Simulation summary

Mo1 O4 Pb1 (Cmcm); HSE06 hybrid DFT; calculated direct band gap 4.39 eV
Au2 Ba5 O8 (I4/mmm); HSE06 hybrid DFT; calculated direct band gap 2.85 eV; calculated energy gap including spin-orbit interaction 2.86 eV
B2 Ba3 O12 Ti3 (P31m); HSE06 hybrid DFT; calculated direct band gap 4.58 eV
B2 Ca2 Mg1 O6 (C2/m); r2SCAN meta-GGA; calculated direct band gap 5.09 eV
B2 KH; HSE06 hybrid DFT; calculated direct band gap 4.69 eV
Cs3 Sb1 Se3 (P213); r²SCAN+rVV10; calculated direct band gap 2.56 eV
As1 Li1 Mn1 (P4/nmm); r²SCAN+rVV10; calculated direct band gap 1.43 eV
KBeAs (P63/mmc); HSE06 hybrid DFT; calculated direct band gap 1.83 eV
F3 Rb1 (R-3m); PBE0; calculated direct band gap 5.32 eV; theoretical density 3.37 g/cm³
Be1 F6 Ra2 (Fm-3m); HSE06 hybrid DFT; calculated direct band gap 9.30 eV
As4 Na7 Ta1 (Pmn21); HSE06 hybrid DFT; calculated direct band gap 1.98 eV; calculated energy gap including spin-orbit interaction 1.82 eV
MgGaCl3 (Pm-3m); HSE06 hybrid DFT; calculated direct band gap 4.92 eV
Cl4 K1 Sb1 (Ama2); HSE06 hybrid DFT; calculated direct band gap 4.31 eV
Cs3 S4 Ta1 (I-43m); HSE06 hybrid DFT; calculated direct band gap 3.68 eV
O14 Tl3 V5 (P31m); HSE06 hybrid DFT; calculated direct band gap 3.24 eV; calculated energy gap including spin-orbit interaction 3.19 eV
A-type Ho2O3; r2SCAN meta-GGA (remark: 4f levels left out); calculated direct band gap 5.09 eV [expt.: Ho2O3 (Ia-3): band gap 5.3 eV]
F4 K1 La1 (Cm); HSE06 hybrid DFT; calculated direct band gap 9.29 eV
N4 Sc2 W1 (Fd-3m); HSE06 hybrid DFT; calculated direct band gap 2.00 eV
Ag2 Al1 I1 O6 (Fm-3m); HSE06 hybrid DFT; calculated direct band gap 1.95 eV
chalcopyrite AgGaTe2; HSE06 hybrid DFT; calculated direct band gap 1.18 eV [expt.: band gap 1.32 eV (chalcopyrite, 298 K, direct)]
Cr1 O6 Sc2 (C2/c); HSE06 hybrid DFT; calculated direct band gap 2.72 eV
Cu2Al3TaS8 (R-3m); HSE06 hybrid DFT; calculated direct band gap 0.77 eV; calculated energy gap including spin-orbit interaction 0.77 eV
RbTi2F9 (C2/c); HSE06 hybrid DFT; calculated direct band gap 7.04 eV
ZnBeSi2O6 (R-3); HSE06 hybrid DFT; calculated direct band gap 6.18 eV